Simulation summary

We ran r²SCAN+rVV10 on Au3Bi2Sb2 (C2/m, no. 12) and found that its 5d-projected electron count per Au site in the occupied bands is 9.6, its Au 5d-band center vs. EF (occupied states) is -5.13 eV, its 6s-projected electron count per Bi site in the occupied bands is 1.9, its Bi 6s-band center vs. EF (occupied states) is -11.11 eV, its 6p-projected electron count per Bi site in the occupied bands is 3.2 and its Bi 6p-band center vs. EF (occupied states) is -3.19 eV. When Co4RuZr5 (P4/mmm, no. 123) is calculated with r2SCAN meta-GGA, the 4d-projected electron count per Zr site in the occupied bands is 3.1, the Zr 4d-band center vs. EF (occupied states) is -2.47 eV, the 3d-projected electron count per Co site in the occupied bands is 7.7, the Co 3d-band center vs. EF (occupied states) is -2.45 eV, the 4d-projected electron count per Ru site in the occupied bands is 7.4 and the Ru 4d-band center vs. EF (occupied states) is -2.71 eV.